DFT results

## Ga<sub>3</sub>NiLa<sub>2</sub> in P6/mmm
r2SCAN meta-GGA results
cell volume per atom: 22.9 A^3/atom

## WOSe2 in P4/mbm
r2SCAN+rVV10 results
cell volume per atom: 19.7 A^3/atom

## AlCu<sub>4</sub>Y in Cmmm
r2SCAN meta-GGA results
cell volume per atom: 15.1 A^3/atom

## Ir2GaB in Amm2
r2SCAN meta-GGA results
cell volume per atom: 12.4 A^3/atom

## AlTa<sub>2</sub>B<sub>6</sub> in P6/mmm
r2SCAN meta-GGA results
cell volume per atom: 8.9 A^3/atom

## ZrMnSr<sub>2</sub>O<sub>6</sub> in Fm-3m
r2SCAN+U results
cell volume per atom: 12.4 A^3/atom

## Os2Be in I4/mcm
DFT (PBE) results
cell volume per atom: 12.0 A^3/atom

## Ti6Nb4Al3Sn3 in P-62m
r2SCAN meta-GGA results
cell volume per atom: 18.5 A^3/atom

## Sn<sub>2</sub>PtTh<sub>2</sub>Ge in Imm2, without spin polarization
r2SCAN+rVV10 results
cell volume per atom: 25.0 A^3/atom

## Pt2PdGa in P4/mmm
r2SCAN meta-GGA results
cell volume per atom: 14.8 A^3/atom

## La3Rh4Ge4 in Immm
r2SCAN meta-GGA results
cell volume per atom: 20.5 A^3/atom

## ordered CsPt<sub>2</sub>Cd<sub>0.5</sub>Zn<sub>0.5</sub> in Pmma
DFT (PBE) results
cell volume per atom: 30.1 A^3/atom

## ZnCaSi in P6<sub>3</sub>/mmc
r2SCAN meta-GGA results
cell volume per atom: 21.1 A^3/atom

## CuAsO4 in C2/c
r2SCAN+rVV10 results
cell volume per atom: 13.0 A^3/atom

## CaPbO<sub>4</sub>H<sub>4</sub> in P2/m
r2SCAN+rVV10 results
cell volume per atom: 11.4 A^3/atom

## KNbB<sub>2</sub>O<sub>6</sub> in R-3
r2SCAN+rVV10 results
cell volume per atom: 12.2 A^3/atom